| Crystal | Space group | Case | Method | Work function [eV] |
|---|---|---|---|---|
| marcasite-type osmium diantimonide (101) surface | - | - | r2SCAN+rVV10 | 4.84 |
| LaSnTe3 | P4/nmm | (001) surface | r2SCAN+rVV10 | 4.30 |
| SrPt$_3$P (201) surface | No. 129 | - | r2SCAN | 4.17 |
| CsRbPtGe (11$\bar{2}$0) surface | No. 156 | - | r2SCAN+rVV10 | 2.19 |
| beta-WB | Cmcm | (111) surface | r2SCAN | 4.78 |
| Ra$_3$ScPo$_2$S$_3$ (11$\bar{2}$0) surface | No. 193 | - | r2SCAN+rVV10 | 1.86 |
| ThV$_2$Si$_2$ (112) surface | No. 139 | - | r2SCAN | 4.01 |
| Ba$_2$Rh (111) surface | No. 225 | - | PBE | 2.08 |
| YbPt2Pb | Pmma | (001) surface | r2SCAN+rVV10 | 3.79 |
| ZrIr$_5$AuAl$_3$ (118) surface | No. 139 | - | r2SCAN | 4.91 |
| Yb$_3$SiO (001) surface | No. 62 | - | r2SCAN+rVV10 | 2.65 |
| rock-salt lanthanum monoxide (311) surface | No. 225 | - | PBE | 2.43 |
| HfAu | P4/nmm | (001) surface | PBE | 4.66 |
| AcPd$_2$Al (001) surface | No. 63 | - | r2SCAN | 3.70 |
| SrAuN (11$\bar{1}$) surface | No. 12 | - | r2SCAN+rVV10 | 3.35 |
| CaDySi$_2$ (001) surface | No. 59 | - | r2SCAN | 2.01 |
| AcRhSb (11$\bar{2}$2) surface | No. 187 | - | r2SCAN | 3.48 |
| NaTh$_3$As$_4$ (0001) surface | No. 166 | - | r2SCAN | 2.57 |
| LaCu$_2$ (10$\bar{1}$1) surface | No. 191 | - | r2SCAN | 3.10 |
| BiTh$_2$N$_2$ (101) surface | No. 139 | - | r2SCAN | 3.88 |
| La$_2$Ru$_2$Al (001) surface | No. 127 | - | r2SCAN | 2.28 |
| CsSrAl$_5$Sn (001) surface | No. 129 | - | r2SCAN+rVV10 | 1.75 |
| PtBe | Pm-3m | (110) surface | PBE | 5.38 |
| NbPtAu (001) surface | No. 129 | - | r2SCAN | 4.95 |
| Ti5CuSb2 | I4/mcm | (100) surface | r2SCAN | 4.30 |
| LaAlSi3 | I4mm | (100) surface | r2SCAN | 3.62 |
| Y2Tc | I4/mcm | (101) surface | PBE | 3.11 |
| molybdenum dinitride (MoN$_2$) | No. 187 | (0001)-oriented surface | r2SCAN+rVV10 | 6.78 |
| ThHf$_3$Sb (010) surface | No. 63 | - | r2SCAN+rVV10 | 4.15 |
| B2 ScRu (110) surface | No. 221 | - | PBE | 4.10 |
| LaPt$_2$Si$_2$ (201) surface | No. 129 | - | r2SCAN | 3.68 |
| Ba4Pd9Ag4H2 | R-3m | (0001) surface | r2SCAN | 1.74 |